{"compound": "(110) face of silicon with every top atom singly terminated by hydrogen and a subsequent HCl loading of 3.2 nm⁻²", "system": "recoil ejection of H from the surface, T = 0 K, cell area A = 1.25 nm², outward recoil ⊥ surface, H bound to 1 surface Si, height −0.97 Å relative to the topmost atom", "method": "r²SCAN", "pre-recoil H–Si bond distance between the kicked species and the surface [Å]": 1.47, "pre-kick Bader charge of the kicked H [e]": -0.60}
{"compound": "a-InGaZnO (In:Ga:Zn = 1:2:1)", "system": "O atom (bonded to 2 Ga and 1 Zn; 3.03 Å from the defect) at an O vacancy (charge +2; the missing O was bonded to 2 Ga and 1 Zn; nearest metals Ga at 1.9 Å, Zn at 2.3 Å, Ga at 2.6 Å, Zn at 3.2 Å and Zn at 3.2 Å)", "method": "r²SCAN", "remark": "not checked against measurements; a learned potential made the glass; without the cell's charged background, about 0.2 eV higher per unit of positive charge; with the core hole its sign may differ", "O 1s XPS binding energy shift (initial-state approximation) referenced to the mean of all O sites in the defect-free film [eV]": 0.77, "initial-state contribution to the O 1s binding energy shift, referenced to the same atom with no defect present [eV]": 0.65}
{"compound": "a-Al2O3, surface OH number density = 7.2 per nm²", "system": "etch step *Al + *OH + HF(g) → *Al-F + H2O(g) (HF turning OH into H2O), 1.11 nm² slab cell", "method": "rev-vdW-DF2//r²SCAN+rVV10", "remark": "not checked against measurements; one patch of a glass that a learned potential made; the surface is metastable, as it has a lower form", "overall reaction energy at the most favorable site found, separated reactants to separated products [eV]": -0.68}
{"compound": "diamond-cubic germanium", "space_group": "Fd-3m", "system": "F–B defect pair (F_i–B_Ge), at the measured lattice, charge 0, Cs symmetry, local vibrational mode: the highest of 4, mainly a stretch of F-B", "method": "r²SCAN", "KE(defect B)/KE(mode)": 0.69, "KE(defect F)/KE(mode)": 0.31, "displacement angle θ relative to ⟨111⟩ (defect B) [deg]": 10}